PBEsol (partly with r²SCAN force constants) + T-matrix and Boltzmann transport run on 3C-SiC, F interstitial defect, -1 charge state, 1 × 10²⁰ defects per cm³, at 300 K within the relaxation time approximation, excluding scattering by free carriers (remark: the same calculation in r2SCAN missed its lab check on dopants that give free carriers; the defect's scattering is probably a little low; may not be converged in the phonon mesh) finished: phonon frequency at 50% thermal conductivity accumulation = 3.9 THz, phonon mean-free-path threshold below which 50% of heat conduction occurs = 780 nm
PBEsol run on thorium at the coincidence-lattice interface of iridium (111) with the (0001) face of β-phase Si3N4, 1.60 nm² of interface per solute atom, surface cell ratio 25:3, relative rotation 30°, residual Si3N4 strain 3.2% / 3.2% (remark: the same calculation in r2SCAN missed its lab check; an idealized interface, with no sites tried inside the Si3N4; includes a transfer of charge that parted faces wouldn't have) finished: Rice-Wang change in work of separation per solute atom, solute on the Si3N4 fracture surface (negative if embrittling) = 1.93 eV